First-principles data

When the (101) surface of Zr4AlAs in P4/mcc (4.2 Å film) is calculated with hybrid DFT (HSE06) (remark: doubtful: it includes the strain energy of another functional's geometry), the γ_surf is 1.79 J m-2.
We ran optB88-vdW on CdS(100) in P42/mnm, No. 136 (10.6 Å film) (remark: doubtful: it includes the strain energy of another functional's geometry) and found that its γ_surf is 0.39 J m-2.
We ran SCAN+rVV10 on a neutral Rh vacancy (8-fold site) in Ru2Rh3CoAl6 in I4/mmm (24-atom cell) and found that its average DOS within approximately ±0.4 eV of the Fermi level is 0.293 states/eV per atom.
When Ta5Nb2C7 in R-3m is calculated with HSEsol, the average DOS within approximately ±0.4 eV of the Fermi level is 0.272 states/eV per atom.